First-principles data

compound  case  theory  remark  shear soliton width (Frenkel-Kontorova model) [nm]
antiparallel-stacked SnSe₂ bilayer (interlayer sliding, AbC AcB → AbC BaC)  out-of-plane pressure of 4 GPa, stacking labeled bottom to top, anions in uppercase  rev-vdW-DF2  the same calculation in r2SCAN+rVV10 missed its lab check; sensitive to the choice of valence shells  1.81
parallel MoS₂ bilayer whose stacking order changes from AbA BcB to AbA CaC as one layer slides over the other  out-of-plane pressure of 1 GPa, stacking labeled bottom to top, anions in uppercase  rev-vdW-DF2  the same calculation in r2SCAN+rVV10 missed its lab check; sensitive to the choice of valence shells  3.26
a bilayer of α-In2Se3 (fourfold side down) on α-In2Se3 (fourfold side up) sliding from AcBbA BcCaB to AcBbA CaAbC stacking  at +2% biaxial strain, sites lettered from the bottom, anions in capitals  rev-vdW-DF2  the same calculation in r2SCAN+rVV10 missed its lab check; a layer's own planes slip at some shifts, so it may keep its form only by symmetry; sensitive to the choice of valence shells  3.16
parallel WSe₂ bilayer whose stacking order changes from AbA BcB to AbA CaC as one layer slides over the other  out-of-plane pressure of 0.5 GPa, stacking labeled bottom to top, anions in uppercase  r2SCAN+rVV10  this method missed its lab check  4.03
parallel InSe bilayer along the AbbA BccB → AbbA CaaC sliding path  +4% equibiaxial strain, bottom-up stacking notation, uppercase anions  optB86b-vdW  the same calculation in r2SCAN+rVV10 missed its lab check; sensitive to the choice of valence shells  2.89
antiparallel-stacked PtS₂ bilayer (interlayer sliding, AbC AcB → AbC BaC)  +2% equibiaxial strain, bottom-up stacking notation, uppercase anions  r2SCAN+rVV10  this method missed its lab check  3.25
parallel WS₂ bilayer whose stacking order changes from AbA BcB to AbA CaC as one layer slides over the other  out-of-plane pressure of 1 GPa, stacking labeled bottom to top, anions in uppercase  optB86b-vdW  the same calculation in r2SCAN+rVV10 missed its lab check; sensitive to the choice of valence shells  3.65
antiparallel-stacked HfS₂ bilayer (interlayer sliding, AbC AcB → AbC BaC)  +4% equibiaxial strain, bottom-up stacking notation, uppercase anions  r2SCAN+rVV10  this method missed its lab check  4.70
parallel BN bilayer along the Ab Bc → Ab Ca sliding path  +2% equibiaxial strain, bottom-up stacking notation, uppercase anions  rev-vdW-DF2  the same calculation in r2SCAN+rVV10 missed its lab check; sensitive to the choice of valence shells  6.70
an antiparallel bilayer of ZrSe2 sliding from AbC AcB to AbC BaC stacking  at -2% biaxial strain, sites lettered from the bottom, anions in capitals  optB86b-vdW  the same calculation in r2SCAN+rVV10 missed its lab check; rough, as the gap is nearly or fully closed; sensitive to the choice of valence shells  4.42